DFT results

At the PBEsol level, ScIn3N4 (Pm-3m) shows a cell length a of 4.613 Å, a mass per unit volume of 7.534 g/cm³, a mean nearest-neighbor separation of 2.307 Å, a shortest N–neighbor distance in the first coordination shell of 2.307 Å and a d_max from N to its first coordination shell of 2.307 Å.